Calculated properties

RPBE//rev-vdW-DF2 predicts that the reaction CCCHCO* → CHCC* + CO* on Ir(100) has an E_TS − E_IS, with the adsorbed reactant as initial state of 0.82 eV.
rev-vdW-DF2 gives the reaction Rh(acac)(cod)* → Rh(cyclo[CCH2CH2CHCHCH2CH2CH])(acac)* + H* on Rh(211) precovered with 5.6 CH3 per nm² (1.78 nm² cell, acac: acetylacetonate, cod: 1,5-cyclooctadiene) (remark: this method missed its lab check on clean surfaces' barriers) an E_TS − E_IS, with the adsorbed reactant as initial state of 0.40 eV and a transition-state energy referenced to the vapor-phase reactant of -0.58 eV.